crystal & space group & case & functional & remark & result \\
\hline
tetragonal Cu$_{4}$Hf$_{3}$Nb & P4/mmm, No. 123 & - & DFT-r2SCAN & doubtful & average volume per atom 16.2 Å3/atom \\
rhombohedral AlErH$_{6}$ & R$\bar{3}$m, No. 166 & - & DFT-PBEsol & doubtful: the gap is so narrow that the bands may be crossed or inverted & calculated band gap 0.12 eV \\
rhombohedral CrLa$_{2}$MgO$_{6}$ & R$\bar{3}$, No. 148 & (0001) plane strained biaxially by +1.6% & r2SCAN+SOC & - & calculated band gap 0.00 eV \\
tetragonal Ga$_{2}$In$_{2}$PSb$_{3}$ & P$\bar{4}$m2, No. 115 & using the In$_{2}$Al$_{2}$PSb$_{3}$ cell parameters & DFT-HSE06 & - & calculated E$_{g}$^dir 0.367 eV \\
monoclinic BaHg$_{4}$Sb$_{2}$ & C2/m, No. 12 & - & N12 & - & calculated band gap 0.00 eV \\
rhombohedral MoSSe$_{9}$Ta$_{4}$ & R3m, No. 160 & - & r2SCAN+rVV10 & - & formation energy from the elements -0.92 eV/atom \\
Ti3Se & Cmcm & - & DFT-HSE06 & - & formation energy from the elements -0.73 eV/atom \\
Ta3N5 & Cmcm & +3% uniaxial strain along [001] & DFT-PBEsol & - & calculated E$_{g}$^dir 1.418 eV \\